compound & space group & case & method & remark & smallest-magnitude principal value of the ¹⁹F hyperfine tensor [MHz] & intermediate-magnitude principal value of the ¹⁹F hyperfine tensor [MHz] & ¹⁹F principal hyperfine coupling constant (largest in magnitude) [MHz] & core contribution to the ¹⁹F Fermi-contact hyperfine coupling [MHz] \\
\hline
monoclinic ZrO$_{2}$ & - & fluorine–carbon complex (F$_{O}$–C$_{O}$), charge 0, spin 1/2, on the O site with 4 Zr at a mean 2.21 Å and the O site with 3 Zr at a mean 2.09 Å, about C1 symmetry, nucleus: F with 3 Zr at 2.12 to 2.35 Å, part of the defect, 2.64 Å from the atom with the most spin & HSE06 & this charge is never the stable one; in a test radical the isotropic part was over 25% off the all-electron value & -1.06 & -12.4 & -16.5 & -0.95 \\
C-type Y$_{2}$O$_{3}$ & - & fluorine–calcium complex (F$_{O}$–Ca$_{Y}$), charge -1, spin 1/2, on the Y site with 6 O at a mean 2.28 Å, about C1 symmetry, nucleus: F with 1 Ca at 2.30 Å and 3 Y at 2.34 to 2.42 Å, part of the defect, 2.34 Å from the atom with the most spin & HSE06 & in a test radical the isotropic part was over 25% off the all-electron value & 173 & 176 & 266 & -16.3 \\
hexagonal La2O3 & P-3m1 & F on O's site next to a vacancy of La, charge -3, spin 1/2, on the O site with 4 La at a mean 2.39 Å, about Cs symmetry, nucleus: F with 3 La at 2.48 to 2.49 Å, part of the defect, 2.48 Å from the atom with the most spin & HSE06 & in a test radical the isotropic part was over 25% off the all-electron value & -4.43 & -4.79 & 76.1 & -17.2 \\
α-quartz GeO2 & P3121 & F on O's site next to F on O's site, charge +1, spin 1/2, about C1 symmetry, nucleus: F with 1 Ge at 1.79 Å, part of the defect, 2.18 Å from the atom with the most spin & HSE06 & this charge is never the stable one; in a test radical the isotropic part was over 25% off the all-electron value & 601 & 604 & 1059 & -94.4 \\
HfSiO4 & I41/amd & F on O's site next to interstitial H, charge -1, spin 1/2, about C1 symmetry, nucleus: F with 1 Si at 1.98 Å, 1 H at 2.03 Å and 2 Hf at 2.25 to 2.26 Å, part of the defect, 2.26 Å from the atom with the most spin & HSE06 & this charge is never the stable one; in a test radical the isotropic part was over 25% off the all-electron value & -10.6 & -19.9 & 40.7 & -4.91 \\